DFT results

formula  space group  case  method  remark  energy of the true interstitial above the lowest form, where it takes a host atom's site [eV]
niobium mononitride  P-6m2  diffusion of interstitial Sb  RPBE on r2SCAN geometries  not checked against measurements  1.92